DFT results

| crystal | case | theory | remark | minimum interatomic distance between Hf of the adsorbed molecule and W of the substrate surface [Å] | minimum interatomic distance between C of the adsorbed molecule and W of the substrate surface [Å] | minimum interatomic distance between H of the adsorbed molecule and W of the substrate surface [Å] | maximum relative elongation of the molecule's Hf–C bonds on adsorption [%] | net molecular charge in the adsorbed state (Bader partitioning) [e] |
|---|---|---|---|---|---|---|---|---|
| clean W(110) | dimethylbis(methylcyclopentadienyl)hafnium adsorbed, supercell area of 1.13 nm² | r²SCAN+rVV10 | crowded by its periodic images; the adsorbed molecule has a nearly broken bond | 2.88 | 2.24 | 1.99 | 44 | -1.29 |